Computed values

We ran r²SCAN+rVV10 on a loss peak (mostly the O-H stretch of weakly hydrogen-bonded OH bonded to Si; the higher in wavenumber of 2 such) in the infrared difference spectrum (after less before, reacting groups only, field normal to the surface, 20 cm-1 line width) of the step Ru(chd)(CO)3 → Ru(chd)(CO)2* + CO (chd = 1,3-cyclohexadiene) on α-cristobalite SiO2(101) surface with 4.9 single silanol groups per nm² (in-plane cell area of 1.6 nm²) (remark: such values missed their lab check in r2SCAN+rVV10; the product may have lower forms) and found that its harmonic wavenumber is 3780 cm-1.
When the band of the bend of OH bonded to two Hf (mixed with the bend of SiH bonded to Hf and two O; the 2nd highest in wavenumber of 4 such; one mode per cell) at the reacting site after the step O-H* + SiH3(NSi2H6) → O-SiH3* + disilazane on OH-covered monoclinic HfO2(-111) (2.3 terminal OH nm⁻², 2.3 bridging OH nm⁻²) (in-plane cell area of 1.3 nm²) is calculated with r²SCAN+rVV10 (remark: such values missed their lab check in r2SCAN+rVV10; the product may have lower forms), the harmonic wavenumber is 915 cm-1 and the harmonic wavenumber with D in place of H is 670 cm-1.
When the band of the bend of SiH bonded to three Si (2 modes per cell) beside the reacting site before the step H2O(g) → OH* + H* (at the two atoms of one dimer (bare Si and bare Ge)) on Si(001)-(2×1) surface terminated with hydrogen except at the reaction site (in-plane cell area of 2.4 nm²) is calculated with PBEsol, the harmonic wavenumber (intensity-weighted mean) is 585 cm-1.